DFT results

(11-20)-oriented SnSi2Ge3 surface [P3m1, trigonal], 6.1 Å layer with hydrogen surface passivation | DFT (LDA) | ionization energy: 4.6 eV
(010)-oriented InGa2AlP4 surface [Cm, monoclinic], 5.9 Å thick film | PBE+D3(BJ) | ionization energy: 5.5 eV
(11-20)-oriented wurtzite aluminum phosphide surface [P63mc, hexagonal], 3.9 Å thick film | DFT-PBE | ionization energy: 6.0 eV
Ga2TeS [R3m], sheet, 1 layer | r2SCAN+D3(BJ) (remark: doubtful) | ionization energy: 5.7 eV
(100)-oriented ferroelectric sodium nitrite surface, 8.9 Å thick film | PBE+D2 | ionization energy: 5.4 eV
Janus SnSSe [P3m1, trigonal], sheet, 4 layers thick | PBEsol+D3 (remark: doubtful) | ionization energy: 5.6 eV
TiO2 [P3221], (10-11) surface, 3.9 Å film | DFT (LDA) | ionization energy: 8.3 eV; vs lab value: TiO2 (phase not stated): ionisation energy 7.3 eV
(0001)-oriented corundum-type indium oxide surface [R-3c, rhombohedral], 4.9 Å thick film | DFT-PBE | ionization energy: 5.6 eV; vs lab value: In2O3 (Ia-3): ionisation energy 8.15 eV
Bi2Te2Se [R-3m, rhombohedral], sheet, 2 layers thick | DFT-r2SCAN | ionization energy: 5.2 eV
rock-salt ScN [Fm-3m], (110) surface, 11.2 Å film | DFT-r2SCAN | ionization energy: 3.3 eV
(11-20)-oriented Cd4S3Se surface [P3m1, trigonal], 4.2 Å thick film | AM05 | ionization energy: 6.1 eV
rock-salt PbSe [Fm-3m], (001) surface, 9.3 Å film | PBE0@PBE | ionization energy: 5.1 eV
(110)-oriented zinc blende gallium nitride surface, 4.8 Å thick film | PBE0@PBE | ionization energy: 6.8 eV; vs lab value: GaN (P63mc): ionisation energy 7.5 eV (p-type; sum of electron affinity and band gap)
WSTe [R3m, rhombohedral], sheet, 1L | DFT (LDA) (remark: doubtful) | ionization energy: 4.4 eV
MgCd2SeTe2 [Cm], (010) surface, 11.2 Å film | DFT-PBE | ionization energy: 5.6 eV
Cd6Te5Se [P31m], (10-10) surface, 13.9 Å film | DFT-PBEsol | ionization energy: 5.4 eV
(11-20)-oriented Ga5P4As surface [R3m, rhombohedral], 7.9 Å thick film | DFT-r2SCAN | ionization energy: 5.5 eV
(10-10)-oriented wurtzite magnesium telluride surface [P63mc, hexagonal], 11.9 Å thick film | DFT-PBEsol | ionization energy: 5.9 eV
(0001)-oriented α-quartz silica surface, 9.1 Å thick film | DFT-PBEsol | ionization energy: 8.4 eV; vs lab value: SiO2 (amorphous): ionisation energy 9.4 eV
MgZnCl4 [C2/m, monoclinic], sheet, 1L | PBE+D3(BJ) | ionization energy: 7.9 eV
(010)-oriented CaPbF4 surface [P21/m, monoclinic], 7.5 Å thick film | PBEsol+D3 | ionization energy: 6.5 eV
C (carbon) [Fd-3m, cubic], (110) face, 18.9 Å layer with hydrogen surface passivation | HSE06@PBE | ionization energy: 3.5 eV
GaS (gallium(II) sulfide), sheet | DFT (LDA) | ionization energy: 6.3 eV
InGaS2 [R3m], sheet, 2 layers | DFT (LDA) (remark: doubtful) | ionization energy: 6.5 eV
Sc2SeTe2 [R-3m], sheet, 1 layer | PBE+D2 | ionization energy: 5.1 eV
Te5Se [P2], (100) surface, 17.4 Å film | rSCAN | ionization energy: 5.2 eV
argutite (germanium dioxide), (001) face, 5.8 Å thick film | DFT-PBEsol | ionization energy: 8.2 eV
W3S5Se [Cm, monoclinic], sheet, 1L | DFT-HSE06 (remark: doubtful) | ionization energy: 5.8 eV
Al2O3, (0001) film, about 9 Å thick, with In for the outermost Al | DFT-r2SCAN | ionization energy: 4.7 eV
HfO2 (hafnium oxide) [P42/nmc, tetragonal], (100) face, 7.1 Å thick film | DFT-PBEsol | ionization energy: 5.8 eV
Sc3GaN4 [I4/mmm], (100) surface, 6.7 Å film | DFT-HSE06 | ionization energy: 4.4 eV
Ta2O5 (tantalum pentoxide) [Cmmm, orthorhombic], (100) face, 3.9 Å thick film | HSE06@PBE | ionization energy: 8.0 eV